DFT results

* Hf2Zr2NbO10 in R-3m: MACE-MPA-0 (machine-learned potential) G_VRH 95.94 GPa, isotropic Young's modulus in the Voigt–Reuss–Hill (VRH) scheme 255.3 GPa, elastic stiffness c11 381.5 GPa, elastic stiffness c12 160.2 GPa, elastic stiffness c13 217.7 GPa, elastic stiffness c33 308.5 GPa